Crystal	Symmetry	System	Theory	Remark	Specific surface energy [J/m^2]
(10-10) Nb2V3Fe surface	P6_3/mmc, No. 194	film thickness 4.3 Å	DFT-HSE06	doubtful: it includes the strain energy of another functional's geometry	2.91
(10-10) Mg3PtPd2Ga3 surface	P-62m, No. 189	film thickness 12.0 Å	DFT-r2SCAN	-	1.27
(1 1 0) YSc8 surface	I4/mmm, No. 139	film thickness 20.7 Å	WC	doubtful: it includes the strain energy of another functional's geometry	1.30
(1 0 0) LaPtAlSi2 surface	I4mm, No. 107	film thickness 8.7 Å	DFT-r2SCAN	-	1.07
(10-10) ZrNi2Si surface	P6_3/mmc, No. 194	film thickness 3.4 Å	MACE-MPA-0 (machine-learned potential)	-	2.67
(0 0 1) Na3Ca2BiO6 surface	Fddd, No. 70	film thickness 5.0 Å	DFT-PBEsol	-	1.00
(0 0 1) LaRhSi2 surface	Cmcm, No. 63	film thickness 4.2 Å	rev-vdW-DF2	doubtful: it includes the strain energy of another functional's geometry	1.48
(0 1 0) Au7Zn2Ga2 surface	Imm2, No. 44	film thickness 12.4 Å	DFT-HSE06	doubtful: it includes the strain energy of another functional's geometry	0.62
Pd2TeSe6	P-31m	(11-20) surface, 6.7 Å film	DFT-PBEsol	-	0.26
(11-20) CaPdCuGa surface	R3m, No. 160	film thickness 12.8 Å	DFT-PBEsol	-	1.19
(1 0 0) Cr3Al4 surface	I4/mmm, No. 139	film thickness 7.5 Å	DFT-PBEsol	doubtful	2.40
Pt8Ge	I4/mmm	(001) surface, 5.9 Å film	DFT-r2SCAN	-	1.84
(0 1 0) Y2Au surface	Pnma, No. 62	film thickness 14.7 Å	PET-OMAD-S (machine-learned potential)	-	1.04
ScZrRuFe	F-43m	(110) surface, 6.7 Å film	DFT-HSE06	doubtful: it includes the strain energy of another functional's geometry	1.50
BaAl2Te4	P4/nbm	(100) surface, 4.2 Å film	BLYP+D3	doubtful: it includes the strain energy of another functional's geometry	0.37
Ca2Ag	Pnma	(110) surface, 3.5 Å film	DFT-PBEsol	-	0.63
FeRhNi2	I4/mmm	(100) surface, 3.6 Å film	DFT-r2SCAN	-	2.45
(1 1 0) Hf4CuZn3 surface	P4/mmm, No. 123	film thickness 11.4 Å	r²SCAN+D3(BJ)	-	2.23
(1 1 0) Sc3CoIn2 surface	P4/mmm, No. 123	film thickness 6.7 Å	vdW-DF2	doubtful: it includes the strain energy of another functional's geometry	1.01
(1 0 0) Ta3Mo surface	P2_1/m, No. 11	film thickness 10.6 Å	rev-vdW-DF2	doubtful: it includes the strain energy of another functional's geometry	3.16
Ti3FeIr2	P4/mmm	(110) surface, 8.2 Å film	r²SCAN+rVV10	doubtful	2.44
(1 1 0) L21 YPd2Sn surface	-	film thickness 9.5 Å	DFT-HSE06	doubtful: it includes the strain energy of another functional's geometry	1.07
(0001) NbRu3 surface	P6_3/mmc, No. 194	film thickness 6.5 Å	rVV10	doubtful: it includes the strain energy of another functional's geometry	2.49
(1 1 0) B2 VRu surface	Pm-3m, No. 221	film thickness 6.3 Å	DFT-r2SCAN	-	2.49